Ca2Mn2O2SSe (P1) by BEEF-vdW → maximum site-projected spin moment 4.174 Bohr magnetons
Ca2Ag2SeTeF2 (P4mm) by HSE12 → theoretical VBM–CBM gap 1.97 eV
intermetallic HfNb3In2 (P1) by PBEsol (remark: doubtful: it relaxed to a cell whose proportions differ from the given one's by over 8%) → longitudinal acoustic velocity (polycrystalline average) 4.519 km s⁻¹, aggregate shear-wave velocity VS 2.150 km s⁻¹, Debye temperature (elastic) 269.1 K
(10-10)-oriented intermetallic TiTaAl surface (P6_3/mmc), 11.8 Å film by LDA → E_vac − EF 3.72 eV
intermetallic HfZr3Pd2 (P4mm) by HISS → average DOS within approximately ±0.4 eV of the Fermi level 0.552 states/eV per atom
intermetallic Ta4Pd (P-1) by PET-MAD-S 1.6 (machine-learned potential) → shear modulus (VRH average) 65.32 GPa, polycrystalline Young's modulus (Hill) 174.5 GPa, νH 0.336, longitudinal acoustic velocity (polycrystalline average) 4.087 km s⁻¹, aggregate shear-wave velocity VS 2.031 km s⁻¹, Debye temperature (elastic) 261.8 K
TaCr3S8 (R-3m), neutral Cr interstitial, 24-atom cell by PBEsol → average DOS within approximately ±0.4 eV of the Fermi level 0.450 states/eV per atom, spin polarization around the Fermi energy 47.97 %, net μ_spin per cell 18.3 Bohr magnetons, maximum site-projected spin moment 2.588 Bohr magnetons
RbSnCl3 (P21/m) by MACE-MPA-0+D3(BJ) (machine-learned potential) (remark: without LO-TO splitting) → ω_max(Γ) 261 cm⁻¹
intermetallic Zr2CrZn (P4/mmm) by PET-OMat-S (machine-learned potential) (remark: without LO-TO splitting) → ω_max(Γ) 216 cm⁻¹
potassium tin hydride KSnH (Ama2) by sX-LDA → theoretical minimum direct energy gap 0.509 eV, reciprocal of the direction-averaged inverse hole effective mass 0.367 m₀
vanadium selenide V2Se3 (P-1), (1 0 0) face, 12.3 Å film by r²SCAN (remark: not the ground state) → E_vac − EF 4.86 eV
hafnium ruthenium silicide HfRu2Si2 (I4/mmm), (1 0 0) face, 8.1 Å film by r²SCAN → theoretical VBM–CBM gap 0.00 eV
RhCu2 (P-3m1) by HSE06 (remark: doubtful: it includes the strain energy of another functional's geometry) → ΔEf 0.02 eV per atom
aluminum chloride AlCl3 (R-3) by optB88-vdW (remark: doubtful) → reciprocal of the direction-averaged inverse hole effective mass 2.975 m₀
C15 YbNi2, neutral ytterbium monovacancy, 24-atom cell by PBEsol (remark: doubtful) → net μ_spin per cell 1.803 Bohr magnetons
NiAgZn4, (100) film, about 13 Å thick ({001} on the underlying tetragonal axes), with Cu for the outermost Zn by r²SCAN → theoretical VBM–CBM gap 0.00 eV